{"formula": "hexagonal Pt3Al", "sg": "#187", "xc": "PBEsol", "atomic volume [Å³ per atom]": 14.8}
{"formula": "triclinic Ba4BiSb3O10", "sg": "#1", "xc": "r²SCAN", "atomic volume [Å³ per atom]": 18.4}
{"formula": "monoclinic Ta5W3N8", "sg": "#12", "xc": "SG4", "atomic volume [Å³ per atom]": 10.3}
{"formula": "rhombohedral Ca4N2ClI", "sg": "#166", "case": "+1.2% biaxial strain parallel to (11-20)", "xc": "r2SCAN+D4", "atomic volume [Å³ per atom]": 21.0}